We ran r2SCAN meta-GGA on Ba₄YCu₃O₉ (Pm3̄n) and found that its enthalpy of formation is -2.27 eV per atom.
When V2W7 (P-3m1) is calculated with r2SCAN meta-GGA, the enthalpy of formation is -0.09 eV per atom.
We ran r2SCAN meta-GGA on CoAlCr₄S₈ (F4̄3m) and found that its enthalpy of formation is -1.04 eV per atom.
When LaAu₅Ga₃ (Cmcm) is calculated with r2SCAN meta-GGA, the enthalpy of formation is -0.45 eV per atom.
We ran r2SCAN meta-GGA on Hf₂ZrNiIr₂Al₃ (Amm2) and found that its enthalpy of formation is -0.90 eV per atom.
When Sc₂ZrAs (Cmcm) is calculated with r2SCAN meta-GGA, the enthalpy of formation is -0.73 eV per atom.
We ran r2SCAN meta-GGA on LaRuZn₂ (P2₁/m) and found that its enthalpy of formation is -0.32 eV per atom.
When VMo3P2 (Immm) is calculated with r2SCAN meta-GGA, the enthalpy of formation is -0.50 eV per atom.
We ran r2SCAN+U on Rb₃CuF₅ (P4/mbm) and found that its enthalpy of formation is -2.59 eV per atom.
When AcTc2O8Br (C2/m) is calculated with r2SCAN meta-GGA, the enthalpy of formation is -1.98 eV per atom.
We ran r2SCAN meta-GGA on MnFeCo₂Ir₂Ga₂ (P4̄m2) and found that its enthalpy of formation is -0.39 eV per atom.
We ran r2SCAN meta-GGA on LaYPdSe3 (P21/m) and found that its enthalpy of formation is -1.87 eV per atom.